DFT results

α-cristobalite SiO2(101) with 4.9 single Si-OH groups per nm², etch step (*CH2)(*O)2SiF + H(g) → (*O)2SiF• + *CH3 (H• breaking the Si-C back bond, from the C side; CH2 in place of one of the site's O neighbours), 1.63 nm² supercell | rev-vdW-DF2//r²SCAN+rVV10 (remark: r2SCAN+rVV10 missed its lab check on barriers; semilocal DFT tends to lower or remove radicals' barriers) | E(TS) − E(adsorbed state): 1.08 eV | transition state energy with respect to the separated reactants: 1.02 eV | overall energy barrier (largest energy rise from any state to any later state): 1.08 eV
H-covered Si(001)-2×1, reaction SiH3(g) + H* → SiH4(g) (abstraction by a radical) at a surface Si atom, 2.36 nm² cell | HSE06-D3(BJ)//r²SCAN+rVV10 (remark: r2SCAN+rVV10 missed its lab check on barriers; a barrierless path may exist) | barrier height referenced to the adsorbed state: 0.08 eV | E_TS relative to separated reactants: -0.26 eV | reverse reaction barrier relative to the adsorbed product state: 0.62 eV | overall barrier height, largest energy difference between any state and a later, higher one, counting desorption: 0.34 eV